Computed values

When Sc3Pd2Zn3Si (space group P-62m, no. 189) is calculated with PET-OMAD-S (machine-learned potential), the E_f is -0.66 eV atom⁻¹.

When Na2Be2PAs (space group P-6m2, no. 187) is calculated with RPA@r2SCAN, the E_f is -0.58 eV atom⁻¹.